Simulation summary

compound, space group, system, functional, remark, result
rhombohedral thallium(I) iodate, R3m, p-type transport, r²SCAN + spin-orbit coupling, -, Seebeck coefficient at 300 K (doping 1e+18 per cm³) 556 μV/K; Seebeck coefficient at 300 K (doping 1e+19 per cm³) 359 μV/K; Seebeck coefficient at 300 K (doping 1e+20 per cm³) 170 μV/K; Seebeck coefficient at 300 K (doping 1e+21 per cm³) 61 μV/K
orthorhombic yttrium borate, Cmcm, p-type transport, r²SCAN + spin-orbit coupling, -, Seebeck coefficient at 300 K (doping 1e+18 per cm³) 715 μV/K; Seebeck coefficient at 300 K (doping 1e+19 per cm³) 517 μV/K; Seebeck coefficient at 300 K (doping 1e+20 per cm³) 319 μV/K; Seebeck coefficient at 300 K (doping 1e+21 per cm³) 127 μV/K
hexagonal Ba₃Rh(CN)₃, P6₃/m, p-type transport, HSE06 + spin-orbit coupling, -, Seebeck coefficient at 300 K (doping 1e+18 per cm³) 684 μV/K; Seebeck coefficient at 300 K (doping 1e+19 per cm³) 486 μV/K; Seebeck coefficient at 300 K (doping 1e+20 per cm³) 288 μV/K; Seebeck coefficient at 300 K (doping 1e+21 per cm³) 91 μV/K
rhombohedral LaAl₃(BO₃)₄, R32, conduction electrons, HSE06 + spin-orbit coupling, -, Seebeck coefficient at 300 K (doping 1e+18 per cm³) -625 μV/K; Seebeck coefficient at 300 K (doping 1e+19 per cm³) -428 μV/K; Seebeck coefficient at 300 K (doping 1e+20 per cm³) -235 μV/K; Seebeck coefficient at 300 K (doping 1e+21 per cm³) -83 μV/K
cubic ordered In₀.₂₅Al₀.₇₅As, P4̄3m, p-type transport, r²SCAN + spin-orbit coupling, -, Seebeck coefficient at 300 K (doping 1e+18 per cm³) 512 μV/K; Seebeck coefficient at 300 K (doping 1e+19 per cm³) 317 μV/K; Seebeck coefficient at 300 K (doping 1e+20 per cm³) 146 μV/K; Seebeck coefficient at 300 K (doping 1e+21 per cm³) 51 μV/K
monoclinic CaSc₂Te₄, P2/m, conduction electrons, HSE06 + spin-orbit coupling, -, Seebeck coefficient at 300 K (doping 1e+18 per cm³) -442 μV/K; Seebeck coefficient at 300 K (doping 1e+19 per cm³) -250 μV/K; Seebeck coefficient at 300 K (doping 1e+20 per cm³) -105 μV/K; Seebeck coefficient at 300 K (doping 1e+21 per cm³) -37 μV/K
C4H5AgN2, P21/c, electrons, HSE06 + spin-orbit coupling, -, Seebeck coefficient at 300 K (doping 1e+18 per cm³) -668 μV/K; Seebeck coefficient at 300 K (doping 1e+19 per cm³) -470 μV/K; Seebeck coefficient at 300 K (doping 1e+20 per cm³) -275 μV/K; Seebeck coefficient at 300 K (doping 1e+21 per cm³) -92 μV/K
monoclinic rubidium tetraiodozincate, P2₁/m, p-type transport, r²SCAN + spin-orbit coupling, -, Seebeck coefficient at 300 K (doping 1e+18 per cm³) 534 μV/K; Seebeck coefficient at 300 K (doping 1e+19 per cm³) 338 μV/K; Seebeck coefficient at 300 K (doping 1e+20 per cm³) 162 μV/K; Seebeck coefficient at 300 K (doping 1e+21 per cm³) 60 μV/K
monoclinic MgZn₂O₃, Cc, p-type transport, HSE06 + spin-orbit coupling, -, Seebeck coefficient at 300 K (doping 1e+18 per cm³) 687 μV/K; Seebeck coefficient at 300 K (doping 1e+19 per cm³) 490 μV/K; Seebeck coefficient at 300 K (doping 1e+20 per cm³) 299 μV/K; Seebeck coefficient at 300 K (doping 1e+21 per cm³) 137 μV/K
monoclinic ThTa₂O₇, C2/m, p-type transport, r²SCAN + spin-orbit coupling, -, Seebeck coefficient at 300 K (doping 1e+18 per cm³) 632 μV/K; Seebeck coefficient at 300 K (doping 1e+19 per cm³) 435 μV/K; Seebeck coefficient at 300 K (doping 1e+20 per cm³) 244 μV/K; Seebeck coefficient at 300 K (doping 1e+21 per cm³) 80 μV/K
Ba2SiN2, Cmce, electrons, r²SCAN + spin-orbit coupling, "The undoped crystal's own electrons and holes change the coefficient by 10 μV/K or more up to 10²⁰ per cm³ at 300 K, up to 10²⁰ at 600 K and up to 10²¹ at 900 K, and the second set's often at heavier doping and lower temperature too. Those values hang on the overlap, and on giving electrons and holes the same relaxation time. r2SCAN can close a real gap", Seebeck coefficient at 300 K (doping 1e+18 per cm³) 0 μV/K; Seebeck coefficient at 300 K (doping 1e+19 per cm³) -9 μV/K; Seebeck coefficient at 300 K (doping 1e+20 per cm³) -76 μV/K; Seebeck coefficient at 300 K (doping 1e+21 per cm³) -28 μV/K
orthorhombic PrCoAl₄, Pmma, conduction electrons, r²SCAN + spin-orbit coupling, "The undoped crystal's own electrons and holes change the coefficient by 10 μV/K or more up to 10²¹ per cm³ at 300 K, up to 10²¹ at 600 K and up to 10²¹ at 900 K, and the second set's often at heavier doping and lower temperature too. Those values hang on the overlap, and on giving electrons and holes the same relaxation time. In the DFT code and without spin-orbit coupling, HSE06 gives these bands no gap", Seebeck coefficient at 300 K (doping 1e+18 per cm³) -8 μV/K; Seebeck coefficient at 300 K (doping 1e+19 per cm³) -8 μV/K; Seebeck coefficient at 300 K (doping 1e+20 per cm³) -10 μV/K; Seebeck coefficient at 300 K (doping 1e+21 per cm³) -19 μV/K
cubic YGaF₆, Fm3̄m, conduction electrons, HSE06 + spin-orbit coupling, -, Seebeck coefficient at 300 K (doping 1e+18 per cm³) -427 μV/K; Seebeck coefficient at 300 K (doping 1e+19 per cm³) -234 μV/K; Seebeck coefficient at 300 K (doping 1e+20 per cm³) -80 μV/K
In4Se3, Pnnm, electrons, HSE06 + spin-orbit coupling, -, Seebeck coefficient at 300 K (doping 1e+18 per cm³) -280 μV/K; Seebeck coefficient at 300 K (doping 1e+19 per cm³) -107 μV/K; Seebeck coefficient at 300 K (doping 1e+20 per cm³) -46 μV/K
vacancy-ordered double perovskite rubidium hexaiodoplatinate, -, p-type transport, r²SCAN + spin-orbit coupling, "The undoped crystal's own electrons and holes change the coefficient by 10 μV/K or more up to 10¹⁹ per cm³ at 600 K and up to 10²⁰ at 900 K, and the second set's often at heavier doping and lower temperature too. Those values, of which some even have their sign reversed, hang on the gap, and on giving electrons and holes the same relaxation time. r2SCAN usually makes a gap too narrow. HSE06 gives these bands a gap of 0.91 eV", Seebeck coefficient at 300 K (doping 1e+18 per cm³) 565 μV/K; Seebeck coefficient at 300 K (doping 1e+19 per cm³) 369 μV/K; Seebeck coefficient at 300 K (doping 1e+20 per cm³) 187 μV/K; Seebeck coefficient at 300 K (doping 1e+21 per cm³) 72 μV/K
wurtz-kesterite Ag₂ZnSiS₄, -, p-type transport, HSE06 + spin-orbit coupling, -, Seebeck coefficient at 300 K (doping 1e+18 per cm³) 502 μV/K; Seebeck coefficient at 300 K (doping 1e+19 per cm³) 309 μV/K; Seebeck coefficient at 300 K (doping 1e+20 per cm³) 155 μV/K; Seebeck coefficient at 300 K (doping 1e+21 per cm³) 88 μV/K